r2SCAN on HSE06 geometries predicts that Cr at the Al position (Cr_{Al}) in alpha-aluminum(III) oxide (#167) (charge -1, spin 2, about C1 symmetry, nucleus: O with 3 Al at 1.80 to 1.92 Å and 1 Cr at 2.20 Å, 2.2 Å from the atom with the most spin) has a ¹⁷O quadrupolar coupling constant C_Q of 2.69 MHz and a spin density integrated over the atom's Voronoi cell of 0.058 electrons. r2SCAN on HSE06 geometries gives Ta on Hf's site next to interstitial H in HfO2 (Pca21) (charge -3, spin 1/2, about C1 symmetry, nucleus: O with 3 Hf at 2.03 to 2.13 Å, 3.26 Å from the atom with the most spin) (remark: the electron may be partly the host's own) a ¹⁷O quadrupolar coupling constant C_Q of 1.85 MHz and a spin density integrated over the atom's Voronoi cell of 0.021 electrons.